Computed values

According to HISS, CaIr2NbTi (I-4m2, No. 119) has a density of states within about 0.4 eV of the Fermi level of 0.474 states/eV per atom.
According to HLE17, BaSeS (Cmcm) has a mean electron effective mass of 0.99 m_e.
According to r2SCAN meta-GGA, neutral Va_Sr (next to 6 Ba and 6 Sr) in Ba2Sr7 (P-31m, No. 162) (27-atom cell) (remark: doubtful: the moment doesn't fit the electron count, so bands are partly filled on this k-mesh) has a net spin moment of the cell of 9 μB and a largest spin moment on one atom of 0.391 μB.
At the r2SCAN meta-GGA level, neutral Va_Fe (site 2 of 2) in Ba2Fe3LaO9 (P-3m1, No. 164) (45-atom cell) shows a mean outward shift of the defect site's first shell of neighbours of 0.246 Å and a largest shift of a host atom of 0.271 Å.
At the DFT (PBEsol) level, Al4Co5Cr (110) (P4/mmm, No. 123) (8.0 Å film) shows a surface energy of 2.43 J/m2.
At the HSE06 hybrid DFT level, a neutral O vacancy (next to 2 In and 1 W) in InGaWO6 (P-421m) (36-atom cell, from the pure elements) (remark: doubtful: it includes the strain energy of another functional's geometry) shows a formation energy of 3.76 eV.
At the DFT (PBEsol) level, Au5Cu3 (P4/mmm, No. 123) shows a volume of 14.9 Å³/atom.
According to r2SCAN meta-GGA, ordered MgAl0.5Ga1.5S2Se2 (P1, No. 1) has a formation energy of -1.08 eV/atom.
At the DFT (PBEsol) level, Fe3Ni3Pd2Pt2 (P4mm, No. 99) shows a density of states within about 0.4 eV of the Fermi level of 1.061 states/eV per atom, a spin polarisation near the Fermi level of -45.60 % and a largest spin moment on one atom of 2.961 μB.
At the r2SCAN meta-GGA level, Nb4O5 (P42/nmc, No. 137) shows a density of states within about 0.4 eV of the Fermi level of 0.298 states/eV per atom.
According to r²SCAN-L, AlIn2Te4 (I-42m, No. 121) (remark: doubtful: it relaxed to a cell whose proportions differ from the given one's by over 8%) has a density of states within about 0.4 eV of the Fermi level of 0.321 states/eV per atom.
According to DFT (PBEsol), C4Hf2SiZr (11-20) (P3m1, No. 156) (3.5 Å film) has an ionization energy of 3.70 eV.
According to HISS, EuKO3Pd (100) (C2/m, No. 12) (6.3 Å film) has a computed band gap of 2.99 eV.
According to r²SCAN+SOC, a neutral Sn-on-Au antisite (site 3 of 4) in Au9Ag2Sn (P4/mmm) (24-atom cell, from the pure elements) (remark: doubtful) has a formation energy of 0.01 eV.
At the r2SCAN meta-GGA level, Cu substituting for Ag in AuAgF6 (P312) (1 in 6) shows a computed widest gap near the Fermi level of 0.396 eV and a computed gap between filled and empty levels of 0.396 eV.
According to MS1, Mg3Ir2RhGa3 (P-62m) (remark: doubtful: it includes the strain energy of another functional's geometry) has a formation energy of -0.49 eV/atom.
At the HSE06 hybrid DFT level, Pd2RhV2 (I4/mmm, No. 139) shows a computed band gap of 0.00 eV.
According to rVV10, a neutral Mn vacancy (next to 4 Cr and 4 V) in VCr2Mn3 (P4/mmm) (24-atom cell, from the pure elements) (remark: doubtful: it includes the strain energy of another functional's geometry) has a formation energy of 1.85 eV.
According to r2SCAN meta-GGA, the (110) surface of TaNbW2 (P4/mmm) (9.1 Å film) has a work function of 4.76 eV.
At the r2SCAN meta-GGA level, Ga6Ir2Rh (P-3m1, No. 164) shows a density of states within about 0.4 eV of the Fermi level of 0.402 states/eV per atom.
According to r²SCAN+SOC, C4NZr5 (010) (Immm, No. 71) (4.6 Å film) (remark: doubtful: it includes the strain energy of another functional's geometry) has a surface energy of 1.78 J/m2.
According to DFT (PBEsol), GaRhSr (100) (P4/nmm, No. 129) (4.4 Å film) has a work function of 3.18 eV.
According to r2SCAN meta-GGA, neutral Va_Nb (14-fold site) in Nb3PdTi4 (Pmmm, No. 47) (32-atom cell, from the pure elements) has a formation energy of 2.21 eV.
At the r2SCAN meta-GGA level, Cr substituting for Cu in a sheet of CuGeO3 (1 in 6) shows a substitution energy of -2.45 eV.